## Ta2NbAl2 [P4/mbm]
r²SCAN results
resistivity–mean free path product along the worst axis: 31.9 ×10⁻¹⁶ Ω m²

## tetragonal Zr2MgScC [P4/mmm]
r²SCAN results
11 component of the elastic stiffness tensor in Voigt notation: 256 GPa
12 component of the elastic stiffness tensor in Voigt notation: 51.8 GPa
13 component of the elastic stiffness tensor in Voigt notation: 47.7 GPa
33 component of the elastic stiffness tensor in Voigt notation: 205 GPa
44 component of the elastic stiffness tensor in Voigt notation: 80.8 GPa
66 component of the elastic stiffness tensor in Voigt notation: 79.1 GPa

## tetragonal Pt4RhSc5 [P4/mmm]
r²SCAN results
theoretical band gap: 0.00 eV

## hexagonal Au2Pd3Mg [P-62m]
r²SCAN results
bulk modulus B: 147 GPa

## KCuF5 [Immm]
HSE results
theoretical band gap: 2.62 eV

## rhombohedral V6BaCs4O18 [R3c]
r²SCAN results
per-atom electron population of the occupied O(2p) states: 4.8
O 2p-band center vs. VBM (occupied states): -1.67 eV

## cubic Sn12EuNa10 [I-43m]
r²SCAN results
energy above the convex hull: 0.0 meV atom⁻¹
E_coh per atom: 2.60 eV per atom
volumetric mass density: 4.23 g/cc
ΔHf (incl. SOC): -0.341 eV per atom

## Rh2SiSb [Pmn21]
r²SCAN results
free-carrier plasma frequency: 3.68 eV
vF,rms: 6.39 ×10⁵ m/s
ρλ: 25.2 ×10⁻¹⁶ Ω m²
minimum plasma frequency: 2.64 eV
maximum plasma energy ħω_p: 4.95 eV
product of resistivity and electron mean free path along the most favourable axis: 14.9 ×10⁻¹⁶ Ω m²

## hexagonal In12Ag7Ca2 [P-6]
r²SCAN results
average Bader volume per Ca atom: 16.3 Å^3
average Bader volume per Ag atom: 24.3 Å^3
average Bader volume per In atom: 23.9 Å^3

## rhombohedral platinum cobaltate (CoPtO2) [R-3m]
r²SCAN+U results
main component Vzz of the EFG tensor at Co: 1.34 ×10²¹ V/m²
asymmetry parameter of the electric field gradient at Co: 0.00
Co NQCC (absolute value): 13.6 MHz
highest NQR transition frequency for Co: 2.92 MHz
main component Vzz of the EFG tensor at O: 4.86 ×10²¹ V/m²
asymmetry parameter of the electric field gradient at O: 0.00

## Ca3Pt4Al7 [C2/m]
r²SCAN results
V/N: 18.5 Å^3/atom

## hexagonal V6ScGe6 [P6/mmm]
r²SCAN results
intensity reflection coefficient at 450 nm: 44 %
intensity reflection coefficient at 550 nm: 46 %
intensity reflection coefficient at 633 nm: 50 %
intensity reflection coefficient at 650 nm: 51 %

## orthorhombic SnIr2Ge [Pmmn]
r²SCAN results
bulk modulus B: 185 GPa

## Na2Mn(SO4)2 [C2/c]
r²SCAN+U results
avg. Bader charge (Na): 0.91 e
avg. Bader charge (Mn): 1.65 e
avg. Bader charge (S): 4.08 e
avg. Bader charge (O): -1.45 e

## tetragonal Bi2AuPr [P4/nmm]
r²SCAN+rVV10 results
average Bader volume per Pr atom: 21.7 Å^3
average Bader volume per Au atom: 23.7 Å^3
average Bader volume per Bi atom: 31.4 Å^3

## triclinic C6H8Cl2CuN4 [P-1]
r²SCAN+rVV10 results
valence band effective density of states Nv at 300 K: 2.8e+20 cm^-3
energy separation to the next valence band of the same spin: 0.00 eV
energy distance to the opposite-spin VBM: 0.11 eV

## orthorhombic Ga5Ni3La2 [Ibam]
r²SCAN results
main component Vzz of the EFG tensor at La: -2.17 ×10²¹ V/m²
asymmetry parameter of the electric field gradient at La: 0.11
La NQCC (absolute value): 10.8 MHz
highest NQR transition frequency for La: 2.32 MHz

## orthorhombic RhInSr2O5 [Cmc2_1]
r²SCAN results
bulk modulus B: 96 GPa

## Mn2Zn [Cmcm]
r²SCAN results
resistivity–mean free path product along the worst axis: 24.8 ×10⁻¹⁶ Ω m²

## orthorhombic SnIn3Ag4 [Pmm2]
r²SCAN results
main component Vzz of the EFG tensor at Sn: 6.33 ×10²¹ V/m²
asymmetry parameter of the electric field gradient at Sn: 0.21

## rhombohedral SnSb3 [R-3m]
r²SCAN+rVV10 results
theoretical band gap: 0.00 eV

## Tl2OsBr4F2 [C2/m]
r²SCAN+rVV10 results
main component Vzz of the EFG tensor at Tl: -4.95 ×10²¹ V/m²
asymmetry parameter of the electric field gradient at Tl: 0.45
main component Vzz of the EFG tensor at Br: 35.1 ×10²¹ V/m²
asymmetry parameter of the electric field gradient at Br: 0.08
Br NQCC (absolute value): 262 MHz
highest NQR transition frequency for Br: 131 MHz

## cubic PtMgGe [F-43m]
r²SCAN results
CIE 1976 lightness: 90
CIELAB a*: -6
CIELAB yellow-blue coordinate b*: 34
C* value in CIELAB color space: 35

## ScUBr6 [C2/m]
HSE results
theoretical lowest direct bandgap: 1.94 eV